DFT results

Q: What does MACE-MPA-0 (machine-learned potential) give for trigonal ordered Ga₀.₅Al₀.₅P₀.₅Sb₀.₅ (P3m1, trigonal) (+1.12% shear deformation between [11̄00] and [0001])?
A: The total energy per atom referenced to zero strain is 0.300 meV/atom and the shear component of the stress tensor is 0.332 GPa.

Q: What does Stillinger-Weber (force field) give for CdZn4Se5 (R3m) (-0.5% biaxial strain in the (0001) plane)?
A: The total energy per atom referenced to zero strain is 0.463 meV/atom and the mean biaxial stress (tension positive) is -0.623 GPa.

Q: What does PET-MAD-S 1.6 (machine-learned potential) give for a sheet of MgP2SnS6 (+1.6% biaxial strain in its plane)?
A: The total energy per atom referenced to zero strain is 3.464 meV/atom and the average in-plane stress σ2D (+ tensile, − compressive) is 0.979 N/m.

Q: What does CHGNet 0.3.0 (machine-learned potential) give for tetragonal Ni₂MnCo₂Fe₅ (P4/mmm, tetragonal) (-3% strain applied along the [100] axis)?
A: The total energy per atom referenced to zero strain is -1.828 meV/atom and the uniaxial stress (tension positive) is 1.613 GPa.

Q: What does SevenNet-l3i5 (machine-learned potential) give for Sn4S7Te (R3m) (+1% biaxial strain in the (0001) plane)?
A: The total energy per atom referenced to zero strain is 0.875 meV/atom and the mean biaxial stress (tension positive) is 0.546 GPa.

Q: What does LDA give for Ge8SSe7 (Pm) (-2.4% biaxial strain in the (001) plane)?
A: The total energy per atom referenced to zero strain is 9.487 meV/atom and the mean biaxial stress (tension positive) is -2.272 GPa.

Task: estimate the CHGNet 0.3.0 (machine-learned potential) result for rhombohedral GaInO₃ (R3̄, rhombohedral) ((0001) in-plane biaxial strain of -0.5%).
Answer: total energy per atom referenced to zero strain 0.500 meV/atom and mean biaxial stress (tension positive) -1.421 GPa

Task: estimate the GFN1-xTB (tight binding) result for SiGe (P3m1) (+3% biaxial strain in the (0001) plane, other dimensions held).
Answer: total energy per atom referenced to zero strain 21.64 meV/atom and mean biaxial stress (tension positive) 4.534 GPa

Task: estimate the PBEsol result for BaSrTi2O6 (Cm) (+1.5% biaxial strain in the (001) plane).
Answer: total energy per atom referenced to zero strain 2.710 meV/atom and mean biaxial stress (tension positive) 2.699 GPa

Q: What does PBE give for rhombohedral ordered LiZnP₀.₅As₀.₅ (R3m, rhombohedral) ((0001) in-plane biaxial strain of +3.6%)?
A: The total energy per atom referenced to zero strain is 16.38 meV/atom and the mean biaxial stress (tension positive) is 4.188 GPa.

Q: What does r²SCAN+D3(BJ) give for rhombohedral MoSTe (R3m, rhombohedral) (-1% strain applied along the [11̄00] axis)?
A: The total energy per atom referenced to zero strain is 1.094 meV/atom and the uniaxial stress (tension positive) is -1.672 GPa.

Q: What does PET-MAD-S 1.6 (machine-learned potential) give for a 2D form of MoW₂S₃Se₃ (uniaxial strain of +3.6% in the sheet plane, transverse to the shortest primitive vector)?
A: The total energy per atom referenced to zero strain is 14.74 meV/atom and the 2D uniaxial stress σ (positive in tension) is 4.130 N/m.

Task: estimate the PET-OMat-S (machine-learned potential) result for monoclinic ReVNb₂ (P2/m, monoclinic) (-1% strain applied along the [010] axis).
Answer: total energy per atom referenced to zero strain 0.736 meV/atom and uniaxial stress (tension positive) -1.511 GPa

Task: estimate the MACE-MPA-0+D3(BJ) (machine-learned potential) result for monoclinic Ga₅InP₃As₃ (Pm, monoclinic) (+3% strain along [001], no Poisson relaxation).
Answer: total energy per atom referenced to zero strain 8.028 meV/atom and uniaxial stress (tension positive) 3.730 GPa

Q: What does MACE-MPA-0 (machine-learned potential) give for tetragonal Ta₂HfC₃ (I4/mmm, tetragonal) (+0.8% strain applied along the [100] axis)?
A: The total energy per atom referenced to zero strain is 1.240 meV/atom and the uniaxial stress (tension positive) is 4.301 GPa.

Task: estimate the EAM (force field) result for tetragonal NiCoFe₂ (P4/mmm, tetragonal) (+2% biaxial (001) strain at constant perpendicular cell length).
Answer: total energy per atom referenced to zero strain 9.032 meV/atom and mean biaxial stress (tension positive) 6.168 GPa